| Formula | Theory | Result |
|---|---|---|
| KLaS2(10-14) (R-3m)/B2O3(01-11) (P3_121) junction | r²SCAN+rVV10 with HSE06 band edges | band offset VBM(KLaS2) − VBM(B2O3) 2.70 eV; band offset CBM(KLaS2) − CBM(B2O3) -2.37 eV |
| TiAl(101) on Al2O3(100) (β-gallia structure) | r²SCAN+rVV10 with HSE06 band edges | n-type SBH 2.36 eV |